Simulation summary

Interstitial chromium diffusion in CaF2 (Fm-3m) (path: the lowest for long-range travel, charge +1) was studied in DFT-HSE06 (remark: depends on the cell's size; not checked against measurements), where its migration barrier equals 1.52 eV and its volume of migration, defined as +∂Em/∂p equals 14.8 Å^3.

Within RPBE on r2SCAN geometries, dissolved Ag in Ni2Si (Pnma) (rich limits set by the pure elements or spontaneous vacancies, ignoring other compounds) (remark: not checked against measurements; the whole cell distorts, so it may depend on the cell's size; this route is in doubt) is found to have an equilibrium activation energy for diffusion by the interstitial mechanism, relative to its most stable site (Ni-rich limit) of 4.83 eV and an equilibrium activation energy for diffusion by the interstitial mechanism, relative to its most stable site (Si-rich limit) of 4.45 eV.

a near-interface O vacancy with 2 N substituted for 2 O beside it, for amorphous SiO2 on amorphous InGaZnO4 (at a depth of 2.2 Å in amorphous InGaZnO4 from interface 1) was studied in DFT-HSE06 (remark: one site in one model; this method missed its lab check), where its one third of the trace of the 14N hyperfine tensor A, atom with the most spin, charge state +2 equals 15.8 MHz.

Within LAK with a full core hole on r2SCAN geometries, an O atom (of a hydroxyl; neighbours Ga at 2.04 Å (which has 5 O), In at 2.22 Å (6 O), In at 2.41 Å (6 O); H at 0.972 Å; 0.97 Å from the defect) at interstitial H (charge +1; as a hydroxyl; nearest metals Ga at 2.5 Å, In at 2.6 Å, In at 2.8 Å, In at 3.1 Å and In at 3.3 Å) in amorphous In-Ga-Zn-O (In:Ga:Zn = 3:2:1) (convolved with a 1 eV broadening function, energies calibrated on the observed peak of ZnO) (remark: such values missed their lab check; a learned potential made the glass) is found to have a photon energy at which the O K-edge absorption cross section first reaches 0.25 Mb of 533.49 eV, an O K-edge absorption centroid position in the 528–548 eV window of 539.23 eV, an O K-edge NEXAFS peak position (1st of 3) of 535.2 eV, an energy position of oxygen K-edge XANES peak 2 of 3 of 539.6 eV and an O K-edge XANES peak position (peak 3 of 3) of 541.7 eV.

Ga on Al's site next to Mg on Al's site in α-Al2O3 (R-3c) (charge 0, spin 1/2, about C1 symmetry, nucleus: Al with 6 O at 1.83 to 2.01 Å, 1.84 Å from the atom with the most spin) was studied in PBEsol on HSE06 geometries (remark: the isotropic part lacks core polarization), where its isotropic ²⁷Al HFCC equals -17.2 MHz and its ²⁷Al anisotropic hyperfine constant b (A∥ = a + 2b) equals 0.53 MHz.

The reaction Ge-Ge + HF → Ge-F + H-Ge of one molecule with one Ge-Ge bond in amorphous phase of GeSe (at one representative 2.55 Å bond, attacked Ge coordinated to 2 Se and 2 Ge, leaving Ge coordinated to 3 Se and 1 Ge at 105°, 115° and 132° to that bond) was studied in r2SCAN+rVV10 (remark: not checked against measurements; a learned potential made the glass), where its relative energy ΔE of the reactant complex (free gas + empty glass = 0) equals 0.25 eV.

A Be_Au center in AuAl2 (Fm-3m) (chemical-potential range limited by precipitation of the pure elements or by vacancies forming spontaneously, without other compounds as competing phases) was studied in RPBE on r2SCAN geometries (remark: not checked against measurements), where its heat of solution of bulk beryllium at the Au-rich limit equals 1.65 eV and its heat of solution of bulk beryllium at the Al-rich limit equals 0.39 eV.

Within harmonic transition-state theory on optB88-vdW//rev-vdW-DF2, CO2_ads → CO_ads + O_ads on aluminum-terminated NiAl(100) (remark: the same calculation in rev-vdW-DF2 missed its lab check on barriers) is found to have a 200 °C forward rate constant, log10(k/s⁻¹) of 7.7, a 300 °C forward rate constant, log10(k/s⁻¹) of 8.7, a 400 °C forward rate constant, log10(k/s⁻¹) of 9.4, a base-10 logarithm of the per-site reverse rate constant in s⁻¹ at 300 °C and unit coverages of 0.7 and a log10 of the reaction probability per incident gas molecule at 300 °C of 0.0.

Within dielectric-dependent range-separated hybrid r2SCAN, phosphorus occupying one selenium site in a single layer of 2H-WSe2 in vacuum with both in-plane lattice constants expanded by 2% (remark: such values missed their lab check) is found to have an E(+/0) - E_VBM of -0.05 eV, an E_CBM - E(+/0) of 2.33 eV, a position of the +1/0 defect transition level relative to E_vac of -5.89 eV, an E(0/-) - E_VBM of 0.97 eV, an E_CBM - E(0/-) of 1.32 eV and a position of the 0/-1 defect transition level relative to E_vac of -4.88 eV.

Within DFT-PBEsol, the band of the Ru-C stretch of CH bonded to two C and Ru (mixed with the skeletal bend at CH bonded to two C and Ru; one mode per cell) at the reacting site after the step Si-H* + Ru(EtCp)(dmpd) → Si-Ru(EtCp)* + Hdmpd (dmpd = 2,4-dimethylpentadienyl) on H-saturated Si(100)-2×1 (two H per dimer, one on each Si) (computational cell 1.2 nm² in area) (remark: not checked against measurements; the product may have lower forms; rough, from few k-points) is found to have an IR band intensity per simulation cell (sum over both field directions parallel to the surface) of 30 km/mol.

Within r2SCAN+rVV10 on rev-vdW-DF2 geometries, an ordered monolayer of the phosphonic acid C11H23O3P (R-PO(OH)2 → RPO3H* + H*, R = undec-10-enyl, H* on a surface anion) on bare rutile TiO2(110) (remark: not checked against measurements; sensitive to the slab's thickness; a small difference, which magnifies errors; at one density or more, protons moved, so the layer isn't quite the equation's product) is found to have a grafting energy per additional molecule between grafting densities of 2.61 and 3.49 nm⁻² (negative = favourable) of -2.6 eV.

A Ni_Zn center in zinc-blende ZnS (total magnetization (μB): 2 for q = 0, 1 for q = -1) was studied in DFT-r2SCAN, where its generalised configuration coordinate offset ΔQ between the 0 and -1 charge states equals 1.96 amu^½ Å and its largest single-atom relaxation between charge states 0 and -1 equals 0.10 angstrom.

An N atom (bonded to 4 Ga at 1.94 to 1.96 Å; 3.2 Å from the defect's centre; 3.5 Å into the GaN from the interface at the N face (000-1) of GaN) at an N vacancy (charge 0; spin moment 1 μB; 3.6 Å into the GaN from the interface at the N face (000-1) of GaN) in a stack of commensurately strained Al0.25Ga0.75N on (0001) GaN was studied in HSE06 ΔSCF (remark: atoms' shifts narrowly missed their lab check; one small model of the interface; the alloy is an ordered stand-in; the mean of any spin-split line), where its EB(N 1s, with defect) − EB(N 1s, same atom without defect) equals -0.13 eV.

Within ωB97M-V/SMD//B3LYP-D4, the cleavage of the Si–O bond by aqueous HF2⁻ in the SiF3-OSi(OH)3 cluster model of SiO2 (explicit solvation by 6 further H2O, 1 mol dm⁻³ etchant, by an associative mechanism) (remark: this method missed its lab check) is found to have a reactant-complex free energy at 25 °C, referenced to the free reactants of 9.1 kJ/mol, a Gibbs energy of activation Δ‡G for TS1 measured from the isolated reactants (formation of the Si-F bond, 25 °C) of 18.7 kJ/mol, a ΔG of the first intermediate (adduct) vs. separated reactants at 25 °C of -26.6 kJ/mol, a G(TS2) − G(separated reactants) for the Si–F bond-forming and H-transfer step at 25 °C of -6.1 kJ/mol, a free energy of intermediate 2 (an adduct) with respect to the isolated reactants at 25 °C of -43.4 kJ/mol and an Int3 adduct free energy vs. free reactants (25 °C) of -50.6 kJ/mol.

Within HSE06 on r2SCAN geometries, a Zn atom (bonded to 4 O; 3.52 Å from the defect) at an O vacancy with one H 2.1 Å away (charge -1; as H on metal; the missing O was bonded to 2 In and 2 Zn; the metals nearest to the vacant site are In at 1.4 Å, Zn at 2.2 Å, Zn at 2.6 Å, Zn at 2.7 Å and In at 2.7 Å) in amorphous In-Ga-Zn-O (In:Ga:Zn = 5:1:6) (remark: such values missed their lab check; a learned potential made the glass; the structure isn't a minimum in HSE06; it may ionize in a larger cell; metals trap two of the electrons, and in HSE06 such forms are almost never as stable as charge +1) is found to have a ⁶⁷Zn NQCC (C_Q) of 13.3 MHz.

Within LAK with a full core hole on r2SCAN geometries, an O atom (of a hydroxyl; neighbours Zn at 2.01 Å (which has 4 O), Zn at 2.02 Å (4 O), Zn at 2.04 Å (4 O); H at 0.979 Å; 0.98 Å from the defect) at interstitial H (charge +1; as a hydroxyl; nearest metals Zn at 2.5 Å, Zn at 2.5 Å, In at 2.7 Å, Zn at 2.7 Å and In at 3.0 Å) in amorphous In-Ga-Zn-O (In:Ga:Zn = 2:1:3) (remark: such values missed their lab check; a learned potential made the glass) is found to have a defect-induced shift of the same atom's O K-edge onset of 2.64 eV and a change in oxygen K-edge X-ray absorption centroid energy from that of the same atom without the defect of 1.01 eV.

vacant O site near the boundary between non-crystalline Al2O3 and non-crystalline SiO2 (at a depth of 5.2 Å in amorphous Al2O3 from interface 1) was studied in TASK (remark: one site in one model; a nearby site is lower; a lower state of another sort isn't counted; includes a wider rearrangement of the stack; a lower structure may be missing; the same calculation in HSE06 missed its lab check), where its trap energy ET − EV for the +2/0 transition, with respect to the a-Al2O3 valence band equals 3.88 eV.

Within DFT-r2SCAN, an O atom (bonded to 1 In and 2 Ga; 3.09 Å from the defect) at interstitial H (charge +1; as a hydroxyl; nearest metals Ga at 2.5 Å, Ga at 2.6 Å, In at 2.8 Å, Ga at 2.8 Å and Ga at 2.8 Å) in indium gallium oxide (amorphous, 1 In per 5 Ga) (remark: such values missed their lab check; a learned potential made the glass; includes a lasting rearrangement of the glass) is found to have an oxygen-17 quadrupolar coupling C_Q of 6.00 MHz and an EFG asymmetry parameter η of 0.08.

Within LAK on r2SCAN geometries, an In atom (bonded to 5 O; 3.08 Å from the defect) at interstitial H (charge -1; as H on metal; nearest metals Zn at 1.8 Å, In at 1.9 Å, Ga at 2.9 Å, Zn at 2.9 Å and In at 3.1 Å) in amorphous In-Ga-Zn-O (In:Ga:Zn = 1:4:1) (remark: such values missed their lab check, which had only other elements; a learned potential made the glass; usually not the lowest form at this charge) is found to have a nuclear quadrupole interaction constant C_Q(¹¹⁵In) of 306 MHz.

Ge-Ge bond cleavage in GeH2(GeH3)-GeH3 (a cluster model of germanium) by OH⁻ in aqueous solution (no further explicit waters, etchant at 1 mol/L, an alternative to the lowest path found, direct path with no adduct) was studied in ωB97M-V/C-PCM//B3LYP-D4 (remark: this method missed its lab check; with so few waters the barrier may be far off; ωB97M-V's barriers for Ge and SiGe are far above those from measured etch rates), where its activation free energy at 25 °C (largest rise from the reactants or any earlier minimum) equals 50.7 kJ/mol.

The nearest metal to an H on metal at an O vacancy holding one H (charge -1; with two electrons trapped on metals) in amorphous In-Ga-Zn oxide (In:Ga:Zn = 5:1:3) was studied in DFT-r2SCAN (remark: such values missed their lab check; a learned potential made the glass; most sites may ionize in a larger cell; most sites are probably less stable than at charge +1), where its mean absolute ⁶⁷Zn quadrupolar coupling constant C_Q over 10 sites where that atom is Zn equals 14.9 MHz, its minimum magnitude of the ⁶⁷Zn quadrupolar coupling constant C_Q over 10 sites where that atom is Zn equals 9.1 MHz, its greatest magnitude of C_Q = e²qQ/h for ⁶⁷Zn among 10 sites where the species is Zn equals 20.8 MHz, its ⁶⁷Zn C_Q magnitude std. dev. (1σ, 10 Zn sites) equals 4.3 MHz, its ⁶⁷Zn NQCC magnitude abs(C_Q), averaged over the 7 sites where it is bonded to 3 O and 1 H equals 15.8 MHz and its ⁶⁷Zn NQCC magnitude abs(C_Q), averaged over the 3 sites where it is bonded to 4 O and 1 H equals 12.6 MHz.

Mg-Ge co-doped wurtzite GaN with 4.17% Mg and 4.17% Ge on the cation sites (zero pressure, single Ga44Mg2Ge2N48 SQS realization, lowest switching path found with all atoms free to move independently, 48 f.u.) was studied in DFT-PBEsol (remark: not checked against measurements), where its energy barrier for polarization reversal equals 108.2 meV per formula unit.

the aqueous conversion of [Ce(C4H2O4)(H2O)8]⁺ (capped square antiprismatic, doublet, ligand bound by 1 carboxyl O) to [Ce(C4H2O4)(H2O)6]⁺ (square antiprismatic, doublet, ligand bound by 2 carboxyl O) (balanced by liquid water; ligand, in any protonation state: maleate) was studied in ωB97M-V/SMD//B3LYP-D4 with no outer waters (remark: not checked against measurements), where its standard Gibbs free energy change at 25 °C equals -17.4 kJ/mol.

Within r2SCAN+rVV10 with HSE06 band edges, Sr on Ge's site in Ge4Se3S (P-1) (an ordered alloy, on the 2i site with 1 S + 2 Se neighbours at a mean 2.53 Å, in the growth that favours it most, with chemical potentials relative to the elements of -4.66 eV for Sr and 0 eV for Ge) (remark: not converged with the cell's size; not checked against measurements) is found to have a defect formation energy of the 0 charge state for EF at the valence band edge of 0.78 eV and a formation energy for EF in the middle of the band gap of 0.78 eV.